r2SCAN run on Ca5AgAu2 (I4/mcm) finished: closest Au–Au contact distance = 2.90 Å, Ca–Au nearest-neighbor distance = 3.07 Å, Ca–Ag nearest-neighbor distance = 3.34 Å
r2SCAN run on CuMgZn2Se4 (I-42m) finished: Cu–Se nearest-neighbor distance = 2.40 Å, Zn–Se nearest-neighbor distance = 2.45 Å, Mg–Se nearest-neighbor distance = 2.56 Å
r2SCAN run on Ti5Si2Bi (I4/mcm) finished: closest Si–Si contact distance = 2.48 Å, Ti–Si nearest-neighbor distance = 2.57 Å, Ti–Bi nearest-neighbor distance = 2.84 Å
r2SCAN run on MnPd6Au2 (C2/m) finished: Mn–Pd nearest-neighbor distance = 2.77 Å, Pd–Au nearest-neighbor distance = 2.77 Å, closest Pd–Pd contact distance = 2.77 Å
r2SCAN run on NbCrAlC (P6_3mc) finished: Cr–C nearest-neighbor distance = 2.00 Å, Nb–C nearest-neighbor distance = 2.19 Å, Cr–Al nearest-neighbor distance = 2.76 Å
r2SCAN+rVV10 run on BiPaCl2F6 (Pmmn) finished: Pa–F nearest-neighbor distance = 2.08 Å, Bi–F nearest-neighbor distance = 2.31 Å, Bi–Cl nearest-neighbor distance = 2.49 Å
r2SCAN+rVV10 run on cesium hydride (Pm-3m) finished: Cs–H nearest-neighbor distance = 3.26 Å
r2SCAN+rVV10 run on SrAtF (P4/nmm) finished: Sr–F nearest-neighbor distance = 2.50 Å, Sr–At nearest-neighbor distance = 3.49 Å